| Crystal | System | Theory | Remark | Work function of the uncoated surface [eV] |
|---|---|---|---|---|
| clean iridium (111) surface | ordered monolayer of the phosphonic acid C12H11O3P (R-PO(OH)2 → RPO3H* + ½ H2, R = biphenyl-4-yl), 5.24 molecules/nm², 2 per cell | BEEF-vdW on rev-vdW-DF2 geometries | not checked against measurements | 5.71 |